Computed values

Crystal	Space group	Functional	Remark	Formation energy from the elements [eV per atom]
Ti3PtS3Se5	P3m1	r2SCAN+rVV10	-	-1.2
Zn4TaNbN6	Cm	AM05	-	-0.6
YScIn2N4	I4/mmm	r2SCAN	-	-0.9
Zr3CuGa5	P-62m	r2SCAN	-	-0.5
KLi2F3	Immm	PET-MAD-S 1.6+D3(BJ) (machine-learned potential)	-	-3.2
NaLaRuH6	F-43m	LDA	doubtful: it includes the strain energy of another functional's geometry	-0.6
CaScGe2	Amm2	MACE-MPA-0 (machine-learned potential)	-	-0.7
Sr2HfZr2O8	C2/m	PBEsol	-	-3.4